First-principles data

Ti2Co3Sn2 (R3m) was studied in r2SCAN, where its elastic constant (C11) equals 248 GPa, its elastic constant (C12) equals 116 GPa, its elastic constant (C13) equals 91.8 GPa, its elastic constant (C33) equals 256 GPa, its elastic constant (C44) equals 74.7 GPa and its elastic constant (C14) equals -8.2 GPa.
Within r2SCAN, Nd2W2O7(TeO3)2 (P-1, triclinic) is found to have an elastic constant (C11) of 175 GPa, an elastic constant (C12) of 54.8 GPa, an elastic constant (C13) of 48.8 GPa, an elastic constant (C22) of 131 GPa, an elastic constant (C23) of 25.9 GPa and an elastic constant (C33) of 111 GPa.
Within r2SCAN, SrTiIr (P4/nmm, tetragonal) is found to have an elastic constant (C11) of 76.2 GPa, an elastic constant (C12) of 73.1 GPa, an elastic constant (C13) of 24.3 GPa, an elastic constant (C33) of 16.9 GPa, an elastic constant (C44) of 18.2 GPa and an elastic constant (C66) of 30.5 GPa.
Within r2SCAN, Na6HF5 (C2/m, monoclinic) is found to have an elastic constant (C44) of 36.6 GPa, an elastic constant (C55) of 36.6 GPa, an elastic constant (C66) of 32.3 GPa, an elastic constant (C15) of -6.0 GPa, an elastic constant (C25) of 6.2 GPa and an elastic constant (C35) of 0.1 GPa.
HfRh4Zn3 (P4/mmm, tetragonal) was studied in r2SCAN, where its elastic constant (C11) equals 316 GPa, its elastic constant (C12) equals 115 GPa, its elastic constant (C13) equals 158 GPa, its elastic constant (C33) equals 281 GPa, its elastic constant (C44) equals 103 GPa and its elastic constant (C66) equals 65.1 GPa.
La4Mn5Si4O22 (C2/m, monoclinic) was studied in r²SCAN+U, where its elastic constant (C44) equals 43.6 GPa, its elastic constant (C55) equals 54.6 GPa, its elastic constant (C66) equals 67.1 GPa, its elastic constant (C15) equals 3.8 GPa, its elastic constant (C25) equals 2.6 GPa and its elastic constant (C35) equals 3.7 GPa.
SrSn2I6 (C2/m, monoclinic) was studied in r²SCAN+rVV10, where its elastic constant (C46) equals 1.2 GPa.
KAsSe2 (Cc) was studied in r²SCAN+rVV10, where its elastic constant (C44) equals 5.9 GPa, its elastic constant (C55) equals 8.8 GPa, its elastic constant (C66) equals 11.0 GPa, its elastic constant (C15) equals 2.2 GPa, its elastic constant (C25) equals 1.7 GPa and its elastic constant (C35) equals 3.7 GPa.
AgBi2RuO8 (Cmmm) was studied in r2SCAN, where its elastic constant (C11) equals 301 GPa, its elastic constant (C12) equals 12.7 GPa, its elastic constant (C13) equals 141 GPa, its elastic constant (C22) equals 279 GPa, its elastic constant (C23) equals 80.0 GPa and its elastic constant (C33) equals 309 GPa.
Within r2SCAN, Y2MgSnO6 (R3, rhombohedral) is found to have an elastic constant (C11) of 274 GPa, an elastic constant (C12) of 131 GPa, an elastic constant (C13) of 72.7 GPa, an elastic constant (C33) of 158 GPa, an elastic constant (C44) of 70.4 GPa and an elastic constant (C14) of 6.5 GPa.
PdCu6Au (P4/mmm) was studied in r2SCAN, where its elastic constant (C11) equals 213 GPa, its elastic constant (C12) equals 141 GPa, its elastic constant (C13) equals 144 GPa, its elastic constant (C33) equals 210 GPa, its elastic constant (C44) equals 88.0 GPa and its elastic constant (C66) equals 83.9 GPa.
C12H8Hg2I4N6 (P-1, triclinic) was studied in r²SCAN+rVV10, where its elastic constant (C24) equals -4.2 GPa, its elastic constant (C25) equals 1.3 GPa, its elastic constant (C26) equals -4.2 GPa, its elastic constant (C34) equals 2.1 GPa, its elastic constant (C35) equals 0.1 GPa and its elastic constant (C36) equals 0.2 GPa.